Computed values

Formula & System & Method & Remark & Result \\
\hline
the reaction SiI2N(CH3)2* → N(CH3)2* + SiI2* on Sc/Si-terminated ScSi(010) (axes c < a < b) & - & harmonic transition-state theory on r2SCAN+rVV10//rev-vdW-DF2 & the same calculation in rev-vdW-DF2 missed its lab check on barriers; a reactant or product has no intact minimum; further bonds break past the saddle & decadic logarithm of the forward rate coefficient in s⁻¹ at 200 °C 4.9; decadic logarithm of the forward rate coefficient in s⁻¹ at 300 °C 6.4; decadic logarithm of the forward rate coefficient in s⁻¹ at 400 °C 7.5 \\
CH$_2$N(CH)CH$_2$* dissociation into CH$_2$NCH$_2$* and CH* on Pt(111) & - & harmonic transition-state theory on optB88-vdW//rev-vdW-DF2 & the same calculation in rev-vdW-DF2 missed its lab check on barriers & decadic logarithm of the forward rate coefficient in s⁻¹ at 200 °C 6.0; decadic logarithm of the forward rate coefficient in s⁻¹ at 300 °C 7.3; decadic logarithm of the forward rate coefficient in s⁻¹ at 400 °C 8.3; lg(k$_{rev}$/s⁻¹) at 300 °C, site-normalised, unit coverages 0.0 \\
the reaction Ni(iPr-dad)2* → Ni(CH3CH(CH3)NCHCHNC(CH3)CH3)(iPr-dad)* + H* on Ni/Si-terminated NiSi(111) precovered with 2.6 Si per nm² & 1.54 nm² cell, iPr-dad: 1,4-diisopropyl-1,4-diazabutadiene & harmonic transition-state theory on RPBE//rev-vdW-DF2 & DFT didn't follow the whole path; may be too fast, as any rise to the separated fragments isn't counted; the reactant is unbound in this method, so this means little & decadic logarithm of the forward rate coefficient in s⁻¹ at 200 °C 6.5; decadic logarithm of the forward rate coefficient in s⁻¹ at 300 °C 7.7; decadic logarithm of the forward rate coefficient in s⁻¹ at 400 °C 8.5 \\
surface reaction SiHCl$_3$* → SiHCl$_2$* + Cl* over CoSi(100) (Co/Si termination) at an acac coverage of 2.6 per nm² & 1.56 nm² cell, acac: acetylacetonate & harmonic transition-state theory on r2SCAN+rVV10//rev-vdW-DF2 & the same calculation in rev-vdW-DF2 missed its lab check on clean surfaces' barriers; a lower path may have been missed; DFT didn't follow the whole path; the slab's lower magnetic state isn't used & decadic logarithm of the forward rate coefficient in s⁻¹ at 200 °C -2.0; decadic logarithm of the forward rate coefficient in s⁻¹ at 300 °C 0.3; decadic logarithm of the forward rate coefficient in s⁻¹ at 400 °C 1.9; lg(k$_{rev}$/s⁻¹) at 300 °C, site-normalised, unit coverages -5.8; decadic logarithm of the reactive sticking coefficient at 300 °C in the absence of blocking by the layer -11.3 \\
reaction Hf(NH3)CpCl3* → Hf(HCl)(NH2)CpCl2* on Hf/N-terminated HfN(100) & - & harmonic transition-state theory on RPBE//rev-vdW-DF2 & an adsorbate's ring lies on the surface, and has nearly left its metal; the barrier may be far too high, as the path may not begin at the reactant's lowest pose; a reactant or product has no intact minimum; further bonds break past the saddle & decadic logarithm of the forward rate coefficient in s⁻¹ at 200 °C -7.8; decadic logarithm of the forward rate coefficient in s⁻¹ at 300 °C -4.4; decadic logarithm of the forward rate coefficient in s⁻¹ at 400 °C -2.0 \\
reaction of adsorbed BH$_3$ with adsorbed Cl to give adsorbed BH$_2$ and adsorbed HCl on Ir(111) pre-covered with 7.8 Cl atoms per nm² & surface cell area 1.03 nm² & harmonic transition-state theory on optB88-vdW//rev-vdW-DF2 & the same calculation in rev-vdW-DF2 missed its lab check on clean surfaces' barriers; the layer rearranges into a higher form than its reference, and a lower one may exist; the search may have missed a lower arrangement of the layer; further bonds break past the saddle & log10 of the site-normalized forward rate constant in s⁻¹ at unit coverages, 200 °C 3.6; log10 of the site-normalized forward rate constant in s⁻¹ at unit coverages, 300 °C 5.2; log10 of the site-normalized forward rate constant in s⁻¹ at unit coverages, 400 °C 6.4 \\
the reaction NbI5* → NbI4* + I* on Si-terminated NbSi2(10-12) precovered with 6.5 CH3 per nm² & 1.53 nm² cell & harmonic transition-state theory on optB88-vdW//rev-vdW-DF2 & the same calculation in rev-vdW-DF2 missed its lab check on clean surfaces' barriers; the surface itself rearranges; includes a transfer of charge that depends on the cell, and is probably overstated; the barrier may be far too high, as the path may not begin at the reactant's lowest pose; the layer rearranges into a higher form than its reference, and a lower one may exist; may include a further rebuilding of the surface; may be too fast, as any rise to the separated fragments isn't counted & decadic logarithm of the forward rate coefficient in s⁻¹ at 200 °C -13.5; decadic logarithm of the forward rate coefficient in s⁻¹ at 300 °C -9.2; decadic logarithm of the forward rate coefficient in s⁻¹ at 400 °C -6.2 \\
C–O bond scission in adsorbed CO on NiSi$_2$(111) (Si-terminated) with 15.6 extra Si atoms per nm² & surface cell area 1.15 nm² & harmonic transition-state theory on rev-vdW-DF2 & this method missed its lab check on clean surfaces' barriers; the barrier may be too high, as the path starts above the reactants' lowest state; the surface itself rearranges & decadic logarithm of the forward rate coefficient in s⁻¹ at 200 °C 1.0; decadic logarithm of the forward rate coefficient in s⁻¹ at 300 °C 2.5; decadic logarithm of the forward rate coefficient in s⁻¹ at 400 °C 3.5; log10 of the reactive sticking coefficient at 300 °C -10.5 \\
reaction Cu(hfac)(vtms)* → Cu(hfac)* + vtms* on Al-terminated θ-CuAl2(001) precovered with 1.6 CH3CH(CH2)CH3 per nm² & 1.83 nm² cell, hfac: hexafluoroacetylacetonate, vtms: vinyltrimethylsilane, SiC5H12 & harmonic transition-state theory on optB88-vdW//rev-vdW-DF2 & the same calculation in rev-vdW-DF2 missed its lab check on clean surfaces' barriers; the layer has a lower arrangement that the search missed; the barrier may be too high, as the path starts above the reactants' lowest state; the saddle has no imaginary mode on a rigid slab; the layer rearranges into a lower form than its reference; may be too fast, as any rise to the separated fragments isn't counted & decadic logarithm of the forward rate coefficient in s⁻¹ at 200 °C 3.4; decadic logarithm of the forward rate coefficient in s⁻¹ at 300 °C 5.2; decadic logarithm of the forward rate coefficient in s⁻¹ at 400 °C 6.4; decadic logarithm of the reactive sticking coefficient at 300 °C in the absence of blocking by the layer 0.0 \\
the reaction CH3O* → CH3* + O* on Al/Cu-terminated η2-CuAl(001) (axes b < c < a) & - & harmonic transition-state theory on rev-vdW-DF2 & this method missed its lab check on barriers & decadic logarithm of the forward rate coefficient in s⁻¹ at 200 °C -1.4; decadic logarithm of the forward rate coefficient in s⁻¹ at 300 °C 1.4; decadic logarithm of the forward rate coefficient in s⁻¹ at 400 °C 3.4; lg(k$_{rev}$/s⁻¹) at 300 °C, site-normalised, unit coverages -7.4 \\
the reaction SiCl2CH3* → CH3* + SiCl2* on Mo/Si-terminated tetragonal MoSi2(110) & - & harmonic transition-state theory on rev-vdW-DF2 & this method missed its lab check on barriers & decadic logarithm of the forward rate coefficient in s⁻¹ at 200 °C -1.7; decadic logarithm of the forward rate coefficient in s⁻¹ at 300 °C 0.9; decadic logarithm of the forward rate coefficient in s⁻¹ at 400 °C 2.7; lg(k$_{rev}$/s⁻¹) at 300 °C, site-normalised, unit coverages 6.7 \\
Co(CO)$_3$(NO)* → Co(CO)$_2$(NO)* + CO* on Co-precovered, Si-terminated CoSi$_2$(111) (5.4 Co/nm²) & surface cell area 1.12 nm² & harmonic transition-state theory on RPBE//rev-vdW-DF2 & an adsorbed state may be short-lived; it may split as it lands; no saddle was found on the path; may be too fast, as any rise to the separated fragments isn't counted & decadic logarithm of the forward rate coefficient in s⁻¹ at 200 °C 13.0; decadic logarithm of the forward rate coefficient in s⁻¹ at 300 °C 13.1; decadic logarithm of the forward rate coefficient in s⁻¹ at 400 °C 13.1 \\
AlI–I bond-breaking step AlI$_2$* → AlI* + I* on Al-terminated D023-ZrAl$_3$(110) & - & harmonic transition-state theory on RPBE//rev-vdW-DF2 & - & decadic logarithm of the forward rate coefficient in s⁻¹ at 200 °C 10.9; decadic logarithm of the forward rate coefficient in s⁻¹ at 300 °C 11.1; decadic logarithm of the forward rate coefficient in s⁻¹ at 400 °C 11.3; lg(k$_{rev}$/s⁻¹) at 300 °C, site-normalised, unit coverages 10.9 \\
the reaction PH* → H* + P* on Al/Ru-terminated RuAl(110) & - & harmonic transition-state theory on r2SCAN+rVV10//rev-vdW-DF2 & the same calculation in rev-vdW-DF2 missed its lab check on barriers; the slab's lower magnetic state isn't used & decadic logarithm of the forward rate coefficient in s⁻¹ at 200 °C 10.1; decadic logarithm of the forward rate coefficient in s⁻¹ at 300 °C 10.6; decadic logarithm of the forward rate coefficient in s⁻¹ at 400 °C 10.9; lg(k$_{rev}$/s⁻¹) at 300 °C, site-normalised, unit coverages 1.2 \\
reaction Ti(CH3)2Cp2* → Ti(CH3)2(Cp)* + (Cp)* on Si-terminated C54-TiSi2(111) precovered with 7.7 CH3 per nm² & surface cell area 1.82 nm² & harmonic transition-state theory on optB88-vdW//rev-vdW-DF2 & the same calculation in rev-vdW-DF2 missed its lab check on clean surfaces' barriers; the surface itself rearranges; only an estimate, as no saddle converged; may be too fast, as any rise to the separated fragments isn't counted & decadic logarithm of the forward rate coefficient in s⁻¹ at 200 °C -14.0; decadic logarithm of the forward rate coefficient in s⁻¹ at 300 °C -8.9; decadic logarithm of the forward rate coefficient in s⁻¹ at 400 °C -5.2; decadic logarithm of the reactive sticking coefficient at 300 °C in the absence of blocking by the layer -19.6 \\
formation of HCOO* and H* from HCOOH* on the Rh(211) slab with Cp preadsorbed at a surface density of 1.7 nm⁻² & surface cell area 1.78 nm² & harmonic transition-state theory on r2SCAN+rVV10//rev-vdW-DF2 & the same calculation in rev-vdW-DF2 missed its lab check on clean surfaces' barriers; the search may have missed a lower arrangement of the layer; the slab's lower magnetic state isn't used & decadic logarithm of the forward rate coefficient in s⁻¹ at 200 °C 11.7; decadic logarithm of the forward rate coefficient in s⁻¹ at 300 °C 11.9; decadic logarithm of the forward rate coefficient in s⁻¹ at 400 °C 12.1; lg(k$_{rev}$/s⁻¹) at 300 °C, site-normalised, unit coverages 1.8 \\
reaction Ru(C2H5)Cp(CO)2* + O* → Ru(cyclo[CCHCHCHCH])(C2H5)(CO)2* + OH* on Ru(10-11) & - & harmonic transition-state theory on r2SCAN+rVV10//rev-vdW-DF2 & the same calculation in rev-vdW-DF2 missed its lab check on barriers & log10 of the site-normalized forward rate constant in s⁻¹ at unit coverages, 200 °C 4.2; log10 of the site-normalized forward rate constant in s⁻¹ at unit coverages, 300 °C 5.8; log10 of the site-normalized forward rate constant in s⁻¹ at unit coverages, 400 °C 7.0 \\
reaction Mo(C6H6)2* + O* → Mo(cyclo[CCHCHCHCHCH])(C6H6)* + OH* on Mo(321) & - & harmonic transition-state theory on optB88-vdW//rev-vdW-DF2 & the same calculation in rev-vdW-DF2 missed its lab check on barriers; an adsorbate's ring lies on the surface, and has nearly left its metal; the barrier may be far too high, as the path may not begin at the reactant's lowest pose & log10 of the site-normalized forward rate constant in s⁻¹ at unit coverages, 200 °C -4.2; log10 of the site-normalized forward rate constant in s⁻¹ at unit coverages, 300 °C -1.3; log10 of the site-normalized forward rate constant in s⁻¹ at unit coverages, 400 °C 0.7; lg(k$_{rev}$/s⁻¹) at 300 °C, site-normalised, unit coverages -0.6 \\
elementary step Rh(CH$_2$CHCH$_2$)(CH$_2$CHCH)* → Rh(CH$_2$CHCH$_2$)* + CH$_2$CHCH* over the Al/Rh termination of RhAl(110) after deposition of 11.9 Al atoms per nm² & surface cell area 1.01 nm² & harmonic transition-state theory on rev-vdW-DF2 & this method missed its lab check on clean surfaces' barriers; DFT didn't follow the whole path & decadic logarithm of the forward rate coefficient in s⁻¹ at 200 °C 10.2; decadic logarithm of the forward rate coefficient in s⁻¹ at 300 °C 10.7; decadic logarithm of the forward rate coefficient in s⁻¹ at 400 °C 11.0; lg(k$_{rev}$/s⁻¹) at 300 °C, site-normalised, unit coverages -1.7 \\
reaction Ti(CH3)(Cp)* → Ti(Cp)* + CH3* on Si/Ti-terminated Ti5Si3(0001) & - & harmonic transition-state theory on rev-vdW-DF2 & this method missed its lab check on barriers; the program warned about an electronic state & decadic logarithm of the forward rate coefficient in s⁻¹ at 200 °C 6.2; decadic logarithm of the forward rate coefficient in s⁻¹ at 300 °C 7.5; decadic logarithm of the forward rate coefficient in s⁻¹ at 400 °C 8.4; lg(k$_{rev}$/s⁻¹) at 300 °C, site-normalised, unit coverages 0.6 \\
surface reaction CH$_3$N(C)CH$_2$CH(CH$_3$)O* + O* ⟶ CH$_3$N(C)CH$_2$C(CH$_3$)O* + OH* on the Ni(111) slab & - & harmonic transition-state theory on RPBE//rev-vdW-DF2 & - & log10 of the site-normalized forward rate constant in s⁻¹ at unit coverages, 200 °C -3.6; log10 of the site-normalized forward rate constant in s⁻¹ at unit coverages, 300 °C -0.6; log10 of the site-normalized forward rate constant in s⁻¹ at unit coverages, 400 °C 1.5; lg(k$_{rev}$/s⁻¹) at 300 °C, site-normalised, unit coverages 4.5 \\
CH$_2$CHC* → CHCHC* + H* on the Si-terminated Mo$_5$Si$_3$(110) surface & - & harmonic transition-state theory on optB88-vdW//rev-vdW-DF2 & the same calculation in rev-vdW-DF2 missed its lab check on barriers & decadic logarithm of the forward rate coefficient in s⁻¹ at 200 °C -0.8; decadic logarithm of the forward rate coefficient in s⁻¹ at 300 °C 1.7; decadic logarithm of the forward rate coefficient in s⁻¹ at 400 °C 3.4; lg(k$_{rev}$/s⁻¹) at 300 °C, site-normalised, unit coverages 2.9 \\
the reaction SiHCl3* → SiHCl2* + Cl* on Si-terminated PtSi(011) (axes b < a < c) precovered with 3.8 PF3 per nm² & 1.58 nm² cell & harmonic transition-state theory on optB88-vdW//rev-vdW-DF2 & the same calculation in rev-vdW-DF2 missed its lab check on clean surfaces' barriers; the layer has a lower arrangement that the search missed; the barrier may be too high, as the path starts above the reactants' lowest state; the layer rearranges into a higher form than its reference, and a lower one may exist; the saddle is mainly another motion than the bond's breaking; may be too fast, as any rise to the separated fragments isn't counted & decadic logarithm of the forward rate coefficient in s⁻¹ at 200 °C 3.4; decadic logarithm of the forward rate coefficient in s⁻¹ at 300 °C 4.9; decadic logarithm of the forward rate coefficient in s⁻¹ at 400 °C 6.0; decadic logarithm of the reactive sticking coefficient at 300 °C in the absence of blocking by the layer -5.7 \\
SiHCl$_3$* dissociating into SiHCl$_2$* and Cl* on Ru/Si-terminated RuSi (CsCl type) (110) precovered with 16.5 Ru per square nanometre & surface cell area 0.97 nm² & harmonic transition-state theory on RPBE//rev-vdW-DF2 & the program warned about an electronic state; an adsorbed state may be short-lived; it may split as it lands; the saddle is mainly another motion than the bond's breaking; further bonds break past the saddle; the reactant is unbound in this method, so this means little & decadic logarithm of the forward rate coefficient in s⁻¹ at 200 °C 10.5; decadic logarithm of the forward rate coefficient in s⁻¹ at 300 °C 10.9; decadic logarithm of the forward rate coefficient in s⁻¹ at 400 °C 11.1 \\